First-principles data

| Formula | Space group | System | Functional | Remark | Result |
|---|---|---|---|---|---|
| AgGaI4 | I-4 | at 3 GPa | WC | - | volume per atom 32 Å^3/atom |
| calcium zirconium oxide (CaZrO₃) | R3̄, #148 | - | PBEsol | - | CBM effective mass 1.82 m_0 |
| ordered SrGaAlTe₀.₅S₃.₅ | Cm, #8 | +2.4% [100] uniaxial strain | r2SCAN | doubtful: two programs disagree under PBEsol | longest S–X distance (X = first-shell neighbor) 2.306 Å |
| CsYIn2I2Br4 | P1 | - | HSE06 | doubtful: it includes the strain energy of another functional's geometry | mixing energy relative to CsYIn₂Br₆ and CsYIn₂I₆ in the R3 structure 11.68 meV per atom |
| Rb2CdF4 | I4/mmm | - | PET-MAD-S 1.6 (machine-learned potential) | - | isotropic shear modulus μ (Hill approximation) 17.94 GPa; Young's modulus E in the Hill approximation 47.33 GPa; elastic constant C11 86.70 GPa; elastic constant C12 18.25 GPa; elastic constant C13 26.24 GPa; elastic constant C33 77.76 GPa |
| TlPbTeBr | R3m, #160 | - | rSCAN | doubtful | CBM effective mass 0.23 m_0 |
| Cu-In-Sn compound Cu₆InSn | Fm3̄m, #225 | - | PBEsol | - | resistivity ρ at 300 K 6 μΩ-cm |
| Mg-Ni-Pt-Zn compound MgNiPtZn | F4̄3m, #216 | - | PBEsol | without LO-TO splitting | maximum zone-center phonon frequency (no LO-TO splitting) 321 cm⁻¹ |
| ordered Ti₀.₅Hf₀.₅Ir | P4/mmm, #123 | - | PBEsol | - | softest optical mode frequency at q = 0 (negative if unstable) 83.66 cm⁻¹; basal-plane resistivity due to electron-phonon scattering at 300 K 22.78 μΩ-cm; phonon-limited electrical resistivity ρ_c at 300 K 21.46 μΩ-cm; λ 0.547; electron MFP at 300 K 5.945 nm |
| MgAg₂GeSe₄ | I4̄2m, #121 | keeping the MgAg₂SnSe₄ lattice | PBEsol | - | theoretical band gap 0.0 eV |
| ordered Ta₀.₅Nb₀.₅F₄ | Cmmm, #65 | - | r2SCAN+D3(BJ) | doubtful | cell length b 7.880 Å |
| Ta-Rh-Ru compound TaRh₂Ru | P4/mmm, #123 | keeping the TaRh₂Ni lattice | rSCAN | - | theoretical band gap 0.0 eV |